Simulation summary

clean Si₀.₅Ge₀.₅(100)-p(2×2) surface with buckled dimers, recoil ejection of Si from the surface, PKA: Si with 3 Si–Ge bonds to the surface, depth from topmost atom: 0.88 Å, direction: outward normal, cell: 1.22 nm², temperature: 0 K; r2SCAN; mean length of its Si-Ge bonds to the surface (before the kick) 2.39 Å